At the hybrid DFT (HSE06) level, interstitial carbon near the interface between amorphous HfO2 and the underlying amorphous InGaZn4O7 (1.1 Å into the amorphous InGaZn4O7 from interface 2, bonded to 3 O at charge +4, bonded to 1 In + 2 O at charge 0) (remark: one site in one model; a metastable level; the glass itself may hold the carrier; its depth differs with its charge; this method missed its lab check; includes rebonding) shows a vertical transition level relative to the a-InGaZn4O7 valence band maximum, q = +2 → +3 of 0.20 eV, a Franck-Condon relaxation energy in charge state +3 after the vertical transition from +2 of 1.88 eV and a total mass-weighted displacement, +3/+2 of 11.3 amu^½ Å.